DFT results

| compound | space group | system | functional | remark | result |
|---|---|---|---|---|---|
| SrGaBi | Pnma | - | DFT (r2SCAN) | - | lattice parameter a 8.495 Å; unit-cell edge length b 4.897 Å; lattice parameter c 9.334 Å; density ρ 6.267 g/cm3; mean NN distance 2.978 Å; minimum nearest-neighbour distance 2.688 Å |
| Hf10Ga6N | P-31m | - | DFT (r2SCAN) | - | lattice parameter a 7.939 Å; lattice parameter c 5.662 Å; density ρ 11.91 g/cm3; mean NN distance 2.581 Å; minimum nearest-neighbour distance 2.305 Å |
| LiIrSn4 | Fmmm | Cu_Li, 1 in 4 | DFT (r2SCAN) | - | lattice parameter a 9.356 Å; unit-cell edge length b 9.363 Å; lattice parameter c 11.35 Å; average nearest-neighbor distance at the 10-coordinate dopant site 2.888 Å; relative variation of the volume per atom -0.597 % |
| Cu2ZnSnSe2Te2 | Fmm2 | - | DFT (r2SCAN) | - | lattice parameter a 8.318 Å; unit-cell edge length b 8.416 Å; lattice parameter c 11.81 Å |
| MgV2O4 | I41/amd | Ag_Mg, 1 in 4 | DFT (r2SCAN) | not the ground state | lattice parameter a 5.970 Å; lattice parameter c 8.472 Å; average nearest-neighbor distance at the 4-coordinate dopant site 2.173 Å; relative variation of the volume per atom 2.235 % |
| Bi2Te3-type diindium tritelluride | - | Ta_In, 25% Ta | r2SCAN+rVV10 | - | lattice parameter a 4.091 Å; lattice parameter c 30.95 Å; average nearest-neighbor distance at the 6-coordinate dopant site 2.874 Å; relative variation of the volume per atom -2.974 % |
| VPd3 | Pm-3m | Pb substituting for V, 1 in 8 | DFT-PBEsol | not the ground state | lattice parameter a 3.863 Å; average nearest-neighbor distance at the 12-coordinate dopant site 2.820 Å; relative variation of the volume per atom 2.034 % |
| MgY2Te4 | I41/amd | Ag substituting for Mg, 1 in 4 | DFT-PBEsol | - | lattice parameter a 8.713 Å; lattice parameter c 12.48 Å; average nearest-neighbor distance at the 4-coordinate dopant site 2.746 Å; relative variation of the volume per atom -0.829 % |
| Fe5Ni3 | R3m | Mo substituting for Fe (site 2 of 5), 5% Mo | DFT (r2SCAN) | doubtful | lattice parameter a 2.535 Å; lattice parameter c 49.88 Å; average nearest-neighbor distance at the 12-coordinate dopant site 2.543 Å; relative variation of the volume per atom 0.850 % |
| ZrZn3 | Pm-3m | Sc_Zr, 1 in 8 | DFT (r2SCAN) | - | lattice parameter a 4.035 Å; average nearest-neighbor distance at the 12-coordinate dopant site 2.854 Å; relative variation of the volume per atom 0.019 % |
| fergusonite yttrium niobate | - | K_Y, 1 in 4 | DFT (r2SCAN) | - | lattice parameter a 7.111 Å; unit-cell edge length b 11.18 Å; lattice parameter c 5.091 Å; average nearest-neighbor distance at the 8-coordinate dopant site 2.601 Å; relative variation of the volume per atom 4.490 % |
| ordered In0.125Ga0.875P0.125Sb0.875 | Cm | - | DFT (r2SCAN) | - | lattice parameter a 28.24 Å; unit-cell edge length b 4.321 Å; lattice parameter c 7.470 Å |